Calculated properties

Task: estimate the HISS result for interstitial O in hexagonal La2O3 [P-3m1] (net spin 0 μB at charge 0 and 1 μB at charge -1, in a metastable form at charge -1) (remark: one charge is never the lowest (negative U); such values missed their lab check).
Answer: vertical photoionization energy (electron release from charge -1) 1.34 eV

Task: estimate the PBEsol on HSE06 geometries result for the H<sub>i</sub>-Ti<sub>Hf</sub> complex in ferroelectric orthorhombic hafnia (charge -2, spin 1/2, about C1 symmetry, nucleus: Ti with 7 O at 2.08 to 2.47 Å, part of the defect and with the most spin) (remark: the electron may be partly the host's own).
Answer: net spin on the atom (in its Voronoi cell) 0.869 electrons

Task: estimate the rev-vdW-DF2 result for an adlayer of dmbd on Al/Ru-terminated RuAl(110) (1.01 nm² cell, dmbd: 2,3-dimethylbutadiene) (remark: not checked against measurements; at best metastable in rev-vdW-DF2; a forced packing, past saturation).
Answer: mean adsorption energy per adsorbate (negative if bound) (4.9 per nm²) 0.12 eV

Q: What does DLPNO-CCSD(T)/CBS//B3LYP-D4 plus ωB97M-V/SMD solvation with no outer waters give for C<sub>3</sub>H<sub>3</sub>N<sub>2</sub>⁻ binding to [Ir(H<sub>2</sub>O)<sub>6</sub>]³⁺ in water (giving [Ir(C<sub>3</sub>H<sub>4</sub>N<sub>2</sub>)(OH)(H<sub>2</sub>O)<sub>4</sub>]²⁺ + H<sub>2</sub>O) (ligand, in any protonation state: imidazole) (remark: the same calculation in ωB97M-V/SMD missed its lab check; the method's mean absolute error on like measurements is 9.5 log units)?
A: The log10 of the binding constant at 25 °C is 36.3.